YRh3O6 (Cmmm)
functional: r²SCAN
nearest neighbours (Rh–O): 1.95 Å
nearest neighbours (Y–O): 2.25 Å

NiTiSnS3 (P21/m)
functional: r²SCAN
nearest neighbours (Ni–S): 2.20 Å
nearest neighbours (Ti–S): 2.38 Å
nearest neighbours (Ni–Sn): 2.78 Å

Mg8Ag2In (Imm2)
functional: r²SCAN
nearest neighbours (Mg–Ag): 2.77 Å
nearest neighbours (Mg–In): 2.92 Å

Ca2CrRuO6 (C2/m)
functional: r²SCAN+U
nearest neighbours (Ru–O): 1.94 Å
nearest neighbours (Cr–O): 1.95 Å
nearest neighbours (Ca–O): 2.31 Å

Rb2MoAs2O9 (P-1)
functional: r²SCAN
nearest neighbours (As–O): 1.64 Å
nearest neighbours (Mo–O): 1.71 Å
nearest neighbours (Rb–O): 2.80 Å

C12H8CuN4O2 (P-1)
functional: r²SCAN+rVV10
nearest neighbours (C–H): 1.08 Å
nearest neighbours (C–N): 1.19 Å
nearest neighbours (C–O): 1.20 Å
nearest neighbours (Cu–N): 1.94 Å

Hf3RuCu2 (P4/mmm)
functional: r²SCAN
nearest neighbours (Hf–Cu): 2.78 Å
nearest neighbours (Hf–Ru): 2.79 Å

Mn5Co (P4/mmm)
functional: r²SCAN
nearest neighbours (Mn–Co): 2.50 Å
nearest neighbours (Mn–Mn): 2.61 Å

NaC3H2O3N3·H2O (P-1)
functional: r²SCAN+rVV10
nearest neighbours (O–H): 0.98 Å
nearest neighbours (N–H): 1.03 Å
nearest neighbours (C–O): 1.24 Å
nearest neighbours (C–N): 1.34 Å
nearest neighbours (Na–O): 2.30 Å

HfZrMnSi2 (C2/m)
functional: r²SCAN
nearest neighbours (Mn–Si): 2.34 Å
nearest neighbours (Si–Si): 2.37 Å
nearest neighbours (Hf–Si): 2.71 Å
nearest neighbours (Zr–Si): 2.75 Å

Rh2CrGa (Fm-3m)
functional: r²SCAN
nearest neighbours (Rh–Cr): 2.61 Å
nearest neighbours (Rh–Ga): 2.61 Å

Li2ZnN2H2 (Pbcn)
functional: r²SCAN
nearest neighbours (N–H): 1.02 Å
nearest neighbours (Li–N): 1.99 Å
nearest neighbours (Zn–N): 2.04 Å

C4H10Cl3N2O2U (P-1)
functional: r²SCAN+rVV10
nearest neighbours (H–O): 0.98 Å
nearest neighbours (H–C): 1.09 Å
nearest neighbours (N–C): 1.15 Å
nearest neighbours (H–Cl): 2.13 Å
nearest neighbours (U–O): 2.46 Å

Ca4Pt3Au (Pmm2)
functional: r²SCAN
nearest neighbours (Pt–Au): 2.78 Å
nearest neighbours (Pt–Pt): 2.78 Å
nearest neighbours (Ca–Pt): 2.93 Å

Y6SiS4 (Cmcm)
functional: r²SCAN
nearest neighbours (Y–S): 2.70 Å
nearest neighbours (Y–Si): 2.87 Å

CsCr(SO4)2 (P-3)
functional: r²SCAN+U
nearest neighbours (S–O): 1.45 Å
nearest neighbours (Cr–O): 1.98 Å
nearest neighbours (Cs–O): 3.09 Å

Sr2Rh2Br (P63/mmc)
functional: r²SCAN+rVV10
nearest neighbours (Rh–Rh): 2.47 Å
nearest neighbours (Sr–Rh): 3.17 Å
nearest neighbours (Sr–Br): 3.36 Å

C19H11NO2 (Pc)
functional: r²SCAN+rVV10
nearest neighbours (C–H): 1.08 Å
nearest neighbours (C–N): 1.16 Å
nearest neighbours (C–O): 1.36 Å
nearest neighbours (C–C): 1.37 Å

Yb2(C3H2O6)3·6H2O (R32)
functional: r²SCAN+rVV10
nearest neighbours (H–O): 0.97 Å
nearest neighbours (C–O): 1.25 Å
nearest neighbours (Yb–O): 2.29 Å

SrMgCu2 (Pmmn)
functional: r²SCAN
nearest neighbours (Mg–Cu): 2.61 Å
nearest neighbours (Sr–Cu): 3.06 Å

C27H28AsI2PPd (P1)
functional: r²SCAN+rVV10
nearest neighbours (H–I): 2.67 Å

TlCuTcBr6 (P312)
functional: r²SCAN+rVV10
nearest neighbours (Tc–Br): 2.52 Å
nearest neighbours (Cu–Br): 2.62 Å
nearest neighbours (Tl–Br): 3.21 Å

Sc5Mg2Rh2Ag (P4/mbm)
functional: r²SCAN
nearest neighbours (Sc–Rh): 2.60 Å
nearest neighbours (Sc–Ag): 2.96 Å
nearest neighbours (Mg–Rh): 3.06 Å

PrSI (R-3m)
functional: r²SCAN+rVV10
nearest neighbours (Pr–S): 2.80 Å
nearest neighbours (Pr–I): 3.36 Å